Calculated properties

When ordered Cd$_{0.5}$Hg$_{0.5}$Se (P3m1) is calculated with Stillinger-Weber (force field), the mean atomic volume is 27.9 Å^3/atom. We ran PBE on the (11-20) surface of ZnSiAsSb (R3m) (8.2 Å film) (remark: doubtful: it includes the strain energy of another functional's geometry) and found that its surface energy γ is 0.51 J m-2. When S substituting for N (next to 1 Hf and 5 Zr) in HfZr3C2N2 (Cm) (25% S) is calculated with PBEsol, the density of states within about 0.4 eV of the Fermi energy is 0.302 states/eV per atom. We ran r2SCAN+rVV10 on Cd substituting for Al (site 2 of 2) in Al5GaN6 (P31m) (6.67% Cd) (remark: doubtful) and found that its net spin magnetization integrated over the cell is 1 Bohr magnetons.